Calculated properties

| Crystal | Symmetry | System | Functional | Remark | Result |
|---|---|---|---|---|---|
| rock-salt TiN | Fm-3m | +1.5% uniaxial strain along [111], other dimensions held | DFT-PBE | - | density of states within about 0.2 eV of the Fermi energy 0.435 states/eV per atom; ⟨v_F⟩ 6.854 10⁵ m/s; energy difference ΔE with respect to the unstrained lattice 3.087 meV per atom; σ_uniaxial (tensile > 0) 7.085 GPa |
| FeCoPtNi | Pmmm | at 6 GPa | DFT-PBE | - | density of states within about 0.2 eV of the Fermi energy 0.664 states/eV per atom; spin polarization around the Fermi energy -48.37 %; maximum spin magnetic moment on a single atom 2.856 μB |
| AlPt | #198 | with the lattice vectors of MgPt | DFT-PBE | - | density of states within about 0.2 eV of the Fermi energy 0.203 states/eV per atom |
| KTi2TaO6 | #99 | - | AM05 | not the ground state | density of states within about 0.2 eV of the Fermi energy 0.309 states/eV per atom; spin polarization around the Fermi energy 71.81 %; maximum spin magnetic moment on a single atom 1.102 μB |